AsNb4P3 (No. 25) / MS-PBEl / formation energy -0.93 eV per atom
Ag5Cd (No. 123) / rSCAN (remark: doubtful: it includes the strain energy of another functional's geometry) / formation energy -0.02 eV per atom
AlAu6Ta (No. 123) / AM05 / formation energy -0.04 eV per atom
IKO6Pt (No. 149) / r2SCAN+D3(BJ)-ATM / formation energy -0.84 eV per atom
GeLi2SSe2 (No. 44) / DFT (r2SCAN) / formation energy -0.91 eV per atom
CrFe2MnZr2 (No. 12) / DFT (r2SCAN) (remark: doubtful) / formation energy -0.08 eV per atom
Ge3Mo2Si (No. 8) / DFT-PBEsol / formation energy -0.32 eV per atom
Hf4N (Pm-3m) / MS-PBEl / formation energy -0.68 eV per atom
AlMoRu2 (No. 123) / DFT (r2SCAN) / formation energy -0.40 eV per atom
Ag2Cl6KSb (No. 148) / DFT (r2SCAN) / formation energy -1.10 eV per atom
AlAu5 (No. 65) / MACE-MPA-0 (machine-learned potential) / formation energy -0.15 eV per atom
Al3Mg3PtSi2 (No. 189) / PET-OMat-S (machine-learned potential) / formation energy -0.40 eV per atom
TaW3 (No. 71) / hybrid DFT (HSE06) / formation energy -0.09 eV per atom
Pb6S2Te3Se (Cm) / PET-OMat-S (machine-learned potential) / formation energy -0.47 eV per atom
GePdPtSi (No. 31) / MACE-MPA-0 (machine-learned potential) / formation energy -0.56 eV per atom
Cl6GeNa2Sn (No. 146) / PET-MAD-S 1.6 (machine-learned potential) / formation energy -1.45 eV per atom
SSe2Sn4Te (No. 65) / SevenNet-l3i5 (machine-learned potential) / formation energy -0.39 eV per atom
GePd2S6Si (No. 8) / optB88-vdW / formation energy -0.59 eV per atom
Y4Ge2N (I4/mmm) / DFT (r2SCAN) / formation energy -1.17 eV per atom
Ru2NiAl3 (Cmmm) / hybrid DFT (HSE06) (remark: doubtful: it includes the strain energy of another functional's geometry) / formation energy -0.92 eV per atom
YPd4CuGa2 (P4/mmm) / hybrid DFT (HSE06) (remark: doubtful: it includes the strain energy of another functional's geometry) / formation energy -0.75 eV per atom
As2BrISr4 (No. 166) / DFT (r2SCAN) / formation energy -1.83 eV per atom
CoNi2Ru (No. 139) / SevenNet-0 (machine-learned potential) / formation energy 0.09 eV per atom
Cu2GaTi (No. 123) / DFT-PBEsol / formation energy -0.18 eV per atom